Task: estimate the r²SCAN result for an In atom (bonded to 5 O; 3.72 Å from the defect) at an O vacancy holding one H (charge -1; as H on metal; the missing O was bonded to 3 In and 1 Zn; nearest metals In at 2.2 Å, In at 2.2 Å, Zn at 2.3 Å, In at 2.3 Å and In at 3.1 Å) in amorphous ternary oxide containing indium and zinc in a mole ratio of 1 to 2 (remark: not checked against measurements; a learned potential made the glass; it may ionize in a larger cell; metals trap two of the electrons, and in HSE06 such forms are almost never as stable as charge +1; without the cell's charged background, about 0.2 eV higher per unit of positive charge; with the core hole its sign may differ).
Answer: initial-state indium 1s core-electron binding energy minus its mean value in the film without defects 0.23 eV and initial-state In 1s core-level binding energy shift relative to the same atom in the defect-free structure 0.11 eV

Task: estimate the r²SCAN result for an In atom (bonded to 6 O; 3.91 Å from the defect) at an O vacancy holding one H (charge -1; as H on metal; the missing O was bonded to 2 In, 1 Ga and 1 Zn; nearest metals In at 1.7 Å, Ga at 1.8 Å, Zn at 2.3 Å, In at 2.5 Å and Zn at 3.8 Å) in a-In–Ga–Zn–O with cation ratio In:Ga:Zn = 4:1:1 (remark: not checked against measurements; a learned potential made the glass; metals trap two of the electrons, and in HSE06 such forms are almost never as stable as charge +1; without the cell's charged background, about 0.2 eV higher per unit of positive charge; with the core hole its sign may differ).
Answer: initial-state indium 1s core-electron binding energy minus its mean value in the film without defects 0.08 eV and initial-state In 1s core-level binding energy shift relative to the same atom in the defect-free structure 0.02 eV